Computed values

[r2SCAN] Y3ZrSb5 (P6_3/mcm, #193): magnetic moment = 0.00 μB per atom
[r²SCAN+D4] S4I (C2/c, #15): magnetic moment = 0.00 μB per atom